According to DFT (r2SCAN), an As vacancy near the interface of pseudomorphic In0.5Ga0.5As on InP(001) (0.8 Å into the In0.5Ga0.5As from interface 1, at a site bonded to 1 Ga + 3 In, Fermi level at the VBM of In0.5Ga0.5As, against grey As) (remark: one site in one model; not checked against measurements) has a formation energy for a defect charge of +3 of 3.40 eV, a formation energy for a defect charge of +2 of 3.09 eV, a formation energy for a defect charge of +1 of 2.36 eV, a formation energy for a defect charge of 0 of 2.80 eV and a formation energy for a defect charge of -1 of 3.14 eV.
According to r²SCAN molecular dynamics, the recoil ejection of Si from the surface of Si(100)-(2×1), with one Cl on each dimer atom (kick along the outward normal to the Si atom, which has 4 Si-Si bonds to the surface and lies 3.15 Å below the highest atom, 1.18 nm² cell at 0 K, one trajectory after a recoil of 13.44 eV) has a strongest attractive force pulling the silicon atom back towards the surface of 5.66 eV/Å, a silicon height increase Δh at peak force of 0.72 angstrom, a zenith angle of the direction of travel as the ejected Si clears the surface of 57 °, a lateral kinetic energy of the Si atom as it clears the surface of 0.57 eV, a substrate kinetic energy as the silicon atom escapes from the surface of 1.98 eV and a largest slab-atom displacement at the moment the ejected Si comes clear of 1.20 angstrom.
At the PBEsol on HSE06 geometries level, Sc on Hf's site next to Si on Hf's site in monoclinic HfO2 [P21/c] (charge -2, spin 1/2, about C1 symmetry, nucleus: Si with 3 O at 1.66 to 1.68 Å, part of the defect and with the most spin) (remark: the isotropic part lacks core polarization) shows a ²⁹Si a_iso of -1513 MHz and a silicon-29 dipolar hyperfine coupling constant (A∥ − A_iso)/2 of -54.5 MHz.
At the HSE06-D3(BJ)//r²SCAN+rVV10 level, the etch step (*Ge)GeH3 + HF(g) → *GeH + GeH3F(g) (HF breaking the last Ge-Ge back bond) on (111) surface of germanium with every outermost atom terminated by a single hydrogen atom (1.25 nm² cell) (remark: its k-points omit Γ, so the gap may be too wide) shows a calculated thin-slab energy gap before the reaction step, taking surface states into account of 1.82 eV, a highest occupied level of the slab relative to the vacuum level before reaction of -4.85 eV, a slab conduction band minimum (CBM) including surface states, relative to vacuum, before reaction of -3.04 eV, a calculated gap between the highest occupied and lowest unoccupied levels of the thin slab at the TS, including surface states of 1.82 eV, a calculated post-step slab gap (thin slab, incl. surface states, free of gaseous products) of 1.82 eV and a highest occupied energy level of the slab relative to vacuum after the reaction step and removal of any gaseous product of -4.87 eV.
According to HSE06 on r²SCAN geometries, an O atom (bonded to 3 In and 1 Ga; 2.79 Å from the defect) at an O vacancy with one H 4.1 Å away (charge -1; as H on metal; the missing O was bonded to 1 In and 2 Ga; the metals nearest to the vacant site are In at 1.6 Å, In at 1.6 Å, In at 2.9 Å, In at 3.2 Å and Ga at 3.5 Å) in amorphous indium-gallium oxide (2:1 In:Ga) (remark: such values missed their lab check; a learned potential made the glass; metals trap two of the electrons, and in HSE06 such forms are almost never as stable as charge +1) has an oxygen-17 quadrupolar coupling C_Q of 2.86 MHz.
According to r²SCAN+rVV10, the short-circuited CoSi2/o-Hf0.5Zr0.5O2/CoSi2 heterostructure (polar Pca2_1 phase, Si-terminated electrodes, all layers (001)-oriented) (8 cation planes thick, ordered alloy, fluorite-type CoSi2 strained to fit the film, abrupt single-domain model, polarization counted from cubic fluorite, with 1/2 O removed and 1/2 N added for each outermost cation at its top interface, polarized toward the top interface, at the interface that the polarization points toward) (remark: not checked against measurements; the electrode is strained by up to 5.1%) has a distance between the film's outermost cation plane and the first electrode plane of 2.36 angstrom, a buckling Δz of the first electrode plane of 0.06 angstrom, an electrode Bader charge (half nearest the interface) of 2.65 e/nm², a mean Bader charge on the outermost nitrogen atoms of the film of -1.84 e, a mean Bader charge on the outermost oxygen atoms of the film of -1.50 e and a maximum protrusion of film nitrogen beyond the film's outermost cations of 0.62 angstrom.
According to DFT (r2SCAN), an In atom (bonded to 5 O; 3.06 Å from the defect) at an O vacancy holding two H (charge +2; as one H on metal and a hydroxyl; the missing O was bonded to 3 In and 1 Ga; nearest metals In at 2.0 Å, In at 2.2 Å, Ga at 2.4 Å, In at 2.8 Å and In at 3.8 Å) in amorphous indium-gallium oxide (1:1 In:Ga) (remark: not checked against measurements; a learned potential made the glass; without the cell's charged background, about 0.2 eV higher per unit of positive charge; with the core hole its sign may differ) has an In 1s BE shift (initial state only) vs. mean In BE of the defect-free film of 0.35 eV and an initial-state contribution to the In 1s binding energy shift, referenced to the same atom with no defect present of 0.36 eV.
According to PBE0-D3(BJ) on r²SCAN+rVV10 geometries, the reaction Si-C + CH3OH → Si-OCH3 + H-C of one molecule with one Si-C bond in amorphous SiBCN containing 8 atomic percent hydrogen (modeled as Si28B24N54C8H10) (at one 1.82 Å bond picked for a low transition state, with the attacked Si bonded to 3 N and 1 C, and the leaving C to 1 B and 2 Si at angles of 106° and 133° to the bond) (remark: barely checked against measurements; the glass is a bond-switching model; other bonds change too; this glass's gap and easiest reactions may be those of defects; probably about 0.2 eV too low, to judge by coupled cluster on molecules; the attacked bond doesn't fully break) has an activation energy Ea from the lowest-energy pre-reaction state at the bond of 0.81 eV.
At the r²SCAN+rVV10 level, the etch step (*Si)CH3 + *Si-H → *Si-*Si + CH4(g) (CH4 leaving, with a neighbour's H; once the site has reacted with 2 H2) on 4H-SiC(000-1), with one H on each top C atom (0.98 nm² cell) (remark: this method missed its lab check on barriers; on the hexagonally stacked one of this polytype's two terraces) shows an Ea of 1.43 eV.
At the optB88-vdW//rev-vdW-DF2 level, the reaction SiH3CH3* → CH3* + SiH3* on Si-terminated MnP-type RhSi(011) (axes b < a < c) precovered with 8.8 Cl per nm² (1.58 nm² cell) (remark: the same calculation in rev-vdW-DF2 missed its lab check on clean surfaces' barriers; the saddle has no imaginary mode on a rigid slab; it binds differently on the clean surface) shows a change in apparent activation energy relative to the clean surface, both measured from the gas phase of -0.69 eV.
According to DFT (r2SCAN), a Pd atom occupying a C lattice site (PdC) in Mo2C [Pbcn, no. 60] has a net Bader charge of palladium of -0.93 e, a μ(Pd) of 0 Bohr magnetons, a V_rel of 14.4 Å3 and a closest Pd-Mo contact of 2.31 angstrom.
At the RPBE level, Ti_5 cluster on the clean RuAl(110) surface (lowest form found, unreacted with the surface) (remark: the same calculation in r2SCAN+rVV10 missed its lab check) shows a binding energy per atom relative to isolated adatoms (positive = bound) of -0.25 eV, an E_detach (one atom to an isolated adatom) of -0.09 eV, a formation energy per atom with respect to bulk metal of -0.31 eV, an average binding energy per atom of the supported cluster, free-atom reference (positive = bound) of 5.12 eV and a reaction energy for dissociation into adsorbed fragments of 3 and 2 atoms of -0.34 eV.
At the RPBE//r²SCAN+rVV10 level, the reaction O-Sb(OEt)2* + O → O-Sb(OEt)(OCHMe)* + OH (hydrogen abstraction by a radical; following O-H* + Sb(OEt)3 → O-Sb(OEt)2* + EtOH; the grafted Sb is bonded to one O of the surface) on α-cristobalite SiO2(101) surface with a single-silanol density of 4.9 nm⁻² (1.63 nm² cell) (remark: not checked against measurements) shows a ΔE_rxn from the separated reactants to the separated products of -0.61 eV.
According to rev-vdW-DF2, Si2H6 adsorbed on Cl-precovered (8.9 nm⁻²) Si-terminated Mo3Si(110) (1.35 nm² cell) (remark: an adsorbed state may be short-lived) has a maximum Si–H bond distance in the adsorbate of 1.50 angstrom and a Si–Si bond length in the adsorbate of 2.34 angstrom.
At the hybrid DFT (HSE06) level, Cl on N's site in wurtzite AlN [P63mc] (net spin 0 μB at charge +2 and 1 μB at charge +1) (remark: from an extrapolated curve; such values missed their lab check) shows a Franck–Condon relaxation energy in charge state +1 after a vertical transition from charge state +2 of 1.09 eV and a S (q = +1, from the q = +2 geometry) of 18.
According to DFT (r2SCAN), a Ga atom (bonded to 4 O; 3.09 Å from the defect) at an O vacancy (charge +2; the missing O was bonded to 3 Ga; nearest metals Ga at 2.3 Å, Ga at 2.3 Å, Ga at 2.5 Å, Ga at 3.1 Å and Ga at 3.1 Å) in amorphous Ga2O3 (remark: not checked against measurements; a learned potential made the glass; without the cell's charged background, about 0.2 eV higher per unit of positive charge; with the core hole its sign may differ) has a Ga 1s BE shift (initial state only) vs. mean Ga BE of the defect-free film of 0.20 eV and an initial-state contribution to the Ga 1s binding energy shift, referenced to the same atom with no defect present of 0.31 eV.
According to RPBE//rev-vdW-DF2, the reaction AlH(CH3)2* → AlH(CH3)* + CH3* on Al-terminated Al3Ti(110) precovered with 3.6 N(CH3)2 per nm² (1.4 nm² cell) (remark: the layer rearranges into a higher form than its reference, and a lower one may exist; the saddle has no imaginary mode on a rigid slab) has a reverse activation energy relative to the separately adsorbed products of 0.59 eV.
At the ωB97M-V/SMD//B3LYP-D4 level, the aqueous-phase oxidation of SiF3-Ge(SiH3)3 (a cluster representing SiGe) at the Si-Ge bond by the HO2⁻ ion (3 further explicit waters, etchant at 1 mol/L, multistep oxidation) (remark: this method missed its lab check) shows a ΔE_elec of the reactant complex vs. separated reactants of -33.2 kJ/mol, a ΔE_elec of the intermediate (adduct) vs. separated reactants of -128.4 kJ/mol, a second-TS electronic energy referenced to the separated reactants, Ge-O forms, Si-Ge breaks, O-O breaks and H transfer of -79.8 kJ/mol and an electronic energy of the product complex relative to the isolated reactants of -582.8 kJ/mol.
At the transition-state theory with Eckart tunneling on ωB97M-V//ωB97X-D3(BJ) level, the gas-phase ligand exchange Rh(CH2CHCH2)(CO)2 + In(CH3)3 → Rh(CH3)(CO)2 + In(CH2CHCH2)(CH3)2 (remark: not checked against measurements; in ωB97M-V at 300 °C it's limited by the products' separation, so only an upper bound) shows a log10 of the fraction of collisions leading to reaction at 100 °C (high-pressure limit) of -20.7, a log10 of the fraction of collisions leading to reaction at 200 °C (high-pressure limit) of -16.1, a log10 of the fraction of collisions leading to reaction at 300 °C (high-pressure limit) of -13.1 and a log10 of the fraction of collisions leading to reaction at 400 °C (high-pressure limit) of -11.1.
According to LAK ΔSCF on r²SCAN geometries, an In atom (with a share of the trapped electrons; neighbours O at 2.13, 2.24, 2.27 and 2.44 Å; nearest metal In at 2.94 Å; 1.9 Å from the defect) at an O vacancy holding one H (charge -1; as H on metal; the missing O was bonded to 2 In and 1 Ga; nearest metals In at 1.9 Å, In at 1.9 Å, Ga at 1.9 Å, In at 3.3 Å and Ga at 3.5 Å) in amorphous indium-gallium oxide (1:2 In:Ga) (remark: not checked against measurements; a learned potential made the glass; metals trap two of the electrons, and in HSE06 such forms are almost never as stable as charge +1; without the cell's charged background, about 0.2 eV higher per unit of positive charge) has an In 3d core-level binding energy shift relative to the In average in the defect-free film of -0.39 eV.
At the r²SCAN on HSE06 geometries level, a Tc atom occupying an Al lattice site (TcAl) in sapphire (Al2O3) (charge +2, spin 1, about C1 symmetry, nucleus: O with 3 Al at 1.88 to 2.04 Å and 1 Tc at 1.93 Å, 1.93 Å from the atom with the most spin) (remark: in a test radical the isotropic part was over 25% off the all-electron value) shows a Fermi contact hyperfine coupling a_iso of ¹⁷O of -8.57 MHz and a ¹⁷O anisotropic HFCC A_aniso (A∥ = A_iso + 2A_aniso) of 5.11 MHz.
At the r²SCAN+rVV10 level, a shorted metal-ferroelectric-metal structure of Pca2_1 HfO2(001) with Hf-terminated HfN(111) as top and bottom electrodes (8 cation planes thick, rock-salt HfN strained to fit the film, abrupt single-domain model, polarization counted from cubic fluorite) (remark: the same calculation in HSE06 missed its lab check; the electrode is strained by up to 5.8%) shows an electron Schottky barrier height with polarization pointing away from the interface of 1.12 eV, a Φn (P pointing toward the interface) of 1.84 eV, a Schottky barrier for holes ΦBp (P away from the contact) of 3.88 eV and a p-type Schottky barrier with polarisation pointing towards the interface of 3.16 eV.
At the rev-vdW-DF2 level, an ordered monolayer of the phosphonic acid C12H27O3P (R-PO(OH)2 → RPO3* + H2, R = dodecyl) on clean Al(111) single-crystal surface (4.15 molecules per nm², 2 per cell) (remark: this kind of calculation missed its lab check; such changes were mostly too negative; a thicker slab binds a little more weakly) shows a work function difference (coated minus uncoated) of -1.11 eV.
At the r²SCAN + T-matrix and Boltzmann transport level, a Na atom occupying a B lattice site (NaB) in c-BP (charge +1, 1 unpaired electron, Na relaxed off the site, no free-carrier scattering, 1e20 defects/cm³) (remark: this method missed its lab check on dopants that give free carriers; leaves out scattering by the defect's spin or reorientation; rough, as its spin state depends on the k-points; rough, as an atom is too loosely held to be harmonic; its structure depends on the supercell's size) shows a mean inverse phonon lifetime at 1.5 THz from defect-induced force-constant changes alone of 18 ns⁻¹, a mean inverse phonon lifetime at 2 THz from defect-induced force-constant changes alone of 12 ns⁻¹, a mean inverse phonon lifetime at 3 THz from defect-induced force-constant changes alone of 110 ns⁻¹, a mean inverse phonon lifetime at 4 THz from defect-induced force-constant changes alone of 23 ns⁻¹, a mean inverse phonon lifetime at 6 THz from defect-induced force-constant changes alone of 97 ns⁻¹ and a mean inverse phonon lifetime at 8 THz from defect-induced force-constant changes alone of 130 ns⁻¹.